Simulation summary

Q: What does MACE-MPA-0 (machine-learned potential) give for MnCo4AgTe2Se6 in R3m?
A: The atomic volume is 20.0 Å³/atom.

Task: estimate the r2SCAN+SOC result for the point defect Ta_Hf in NbTiHf2Si8 in C222 (1 out of 8).
Answer: density of states within about 0.4 eV of the Fermi energy 0.246 states/eV per atom

Q: What does GGA-PBEsol give for Zn4BeS5 in I-4m2?
A: The bulk modulus B is 82 GPa.

Task: estimate the PBEsol+SOC result for V substituting for Ti in half-Heusler TiPtGe in F-43m (1 in 8).
Answer: total spin moment per cell 1 Bohr magnetons, largest local spin magnetic moment μ_spin 1.125 Bohr magnetons and largest magnitude of the atomic orbital moment μ_L 0.006 Bohr magnetons

Task: estimate the r2SCAN+SOC result for the (110) surface of HfTa3Si2 in Fmm2 (4.4 Å film) (remark: doubtful: it includes the strain energy of another functional's geometry).
Answer: γ_surf 2.40 J/m^2

Q: What does HISS give for TlPdGd (10-10) in P-62m (6.7 Å thick film)?
A: The net spin moment is 2.60 μB per atom.

Q: What does HISS give for a (100) surface slab of WTa4C5 (approximately 14 Å thick, {211} in cubic notation, with vanadium replacing the outermost tantalum) (remark: doubtful)?
A: The work function Φ is 4.33 eV.

Q: What does GW (G0W0@PBE) give for InYSe3 (010) in P2_1/m (4.1 Å thick film)?
A: The theoretical E_g is 3.78 eV.